Simulation summary

Task: estimate the HSE06+BSE result for Au₂N₂C₂SO (space group Pm).
Answer: Eb^exc of the direct-exciton ground state 1.201 eV

Task: estimate the HSE06+BSE result for rhombohedral BN (at 4 GPa).
Answer: Eb^exc of the direct-exciton ground state 0.735 eV, optical gap (lowest bright exciton) 5.314 eV and real part of the complex refractive index at 589 nm with excitonic effects 2.246
Experimentally, BN (hexagonal, P63/mmc) at ambient pressure has an exciton binding energy of 150 meV (approximate). Experimentally, BN (phase not stated) at ambient pressure has a refractive index of 2.1 (long-wavelength electronic limit).

Task: estimate the HSE06+BSE result for PbB2GeO6 (space group R-3).
Answer: Eb^exc of the direct-exciton ground state 0.729 eV, optical gap (lowest bright exciton) 5.379 eV and real part of the complex refractive index at 589 nm with excitonic effects 2.072

Q: What does HSE06+BSE give for TiZnO₃ (space group Cmc2₁)?
A: The Eb^exc of the direct-exciton ground state is 0.639 eV, the optical gap (lowest bright exciton) is 3.784 eV and the real part of the complex refractive index at 589 nm with excitonic effects is 2.361.

Q: What does HSE06+BSE give for BiRbK₂F₆ (space group R3) (+3% biaxial strain parallel to (112̄0))?
A: The Eb^exc of the direct-exciton ground state is 2.086 eV, the optical gap (lowest bright exciton) is 4.191 eV and the real part of the complex refractive index at 589 nm with excitonic effects is 1.607.

Q: What does G0W0+BSE give for TlCdCsF₄ (space group I4mm) (lattice fixed to that of CsMgTlF₄)?
A: The Eb^exc of the direct-exciton ground state is 0.743 eV, the optical gap (lowest bright exciton) is 5.471 eV and the real part of the complex refractive index at 589 nm with excitonic effects is 1.829.

Q: What does HSE06+BSE give for CaF2 (space group Fm-3m)?
A: The Eb^exc of the direct-exciton ground state is 1.223 eV and the real part of the complex refractive index at 589 nm with excitonic effects is 1.532.
Experimentally, it has an exciton binding energy of 1 eV (single crystal, from exciton peak to conduction band bottom, spectra accuracy about 0.6 eV, X-ray emission/quantum yield spectra) and a refractive index of 1.42 (at 2000 nm, 298 K).

Q: What does HSE06+BSE give for NbInO₄ (space group P2/c) ([100]–[010] shear strain: +1.5%)?
A: The Eb^exc of the direct-exciton ground state is 0.551 eV, the optical gap (lowest bright exciton) is 4.535 eV and the real part of the complex refractive index at 589 nm with excitonic effects is 2.303.

Task: estimate the HSE06+BSE result for SeOF₂ (space group P2₁/m) (at 4 GPa).
Answer: Eb^exc of the direct-exciton ground state 2.498 eV, optical gap (lowest bright exciton) 3.022 eV and real part of the complex refractive index at 589 nm with excitonic effects 1.800

Task: estimate the HSE06+BSE result for AsNO (space group P32) (on the lattice of PNO).
Answer: Eb^exc of the direct-exciton ground state 0.396 eV, optical gap (lowest bright exciton) 4.156 eV and real part of the complex refractive index at 589 nm with excitonic effects 2.176

Q: What does HSE06+BSE give for BNbO₄ (space group F4̄3m) (-1% biaxial strain parallel to (001))?
A: The Eb^exc of the direct-exciton ground state is 2.100 eV, the optical gap (lowest bright exciton) is 4.465 eV and the real part of the complex refractive index at 589 nm with excitonic effects is 1.765.

Task: estimate the HSE06+BSE result for K₂N₃Br (space group P4/mbm).
Answer: Eb^exc of the direct-exciton ground state 2.389 eV and real part of the complex refractive index at 589 nm with excitonic effects 1.787